Computed values

hydroxylated α-cristobalite SiO2(101) (4.9 OH/nm², single silanols), etch step (*O)3SiH + HF(g) + H2O(g) → (*O)2SiHF + *OH + H2O(g) (HF breaking the Si-O back bond, with H2O as the proton's relay), 1.63 nm² surface cell by r2SCAN+rVV10 (remark: not checked against measurements) → co-adsorption energy of both molecules before reaction (negative if bound) -1.36 eV, reaction energy (from the separated reactants to the separated products) -0.02 eV, reaction energy (from the separated reactants to the separated products, at the best site found) -0.51 eV, reaction energy (from the separated reactants to the adsorbed products, before desorption) -0.55 eV
(100) silicon with a 2×1 dimer reconstruction and every dimer atom singly H-terminated, etch step (*Si)2(*SiH)SiF + HF(g) + H2O(g) → (*Si)(*SiH)SiF2 + *SiH + H2O(g) (HF breaking the Si-Si back bond, with H2O as the proton's relay; biaxially strained by +2%), 1.23 nm² surface cell by rev-vdW-DF2//r2SCAN+rVV10 (remark: not checked against measurements) → co-adsorption energy of both molecules before reaction (negative if bound) -0.89 eV, reaction energy (from the separated reactants to the separated products) -0.81 eV, reaction energy (from the separated reactants to the adsorbed products, before desorption) -1.16 eV, desorption energy of the gaseous product 0.36 eV
β-Si3N4(0001) with 6.0 NH2 and 6.0 NH per nm², etch step (*N)2(*NH)Ge(NH2) + HF(g) + H2O(g) → (*N)2(*NH)GeF + H2O(g) + NH3(g) (HF replacing NH2, with H2O as the proton's relay; Ge in place of the reacting Si atom), 1.50 nm² cell by HSE06-D3(BJ)//r2SCAN+rVV10 with a CCSD(T) cluster correction (remark: not checked against measurements) → co-adsorption energy of both molecules before reaction (negative if bound) -1.17 eV, reaction energy (from the separated reactants to the separated products) -0.52 eV, reaction energy (from the separated reactants to the adsorbed products, before desorption) -1.23 eV, desorption energy of both gaseous products 0.71 eV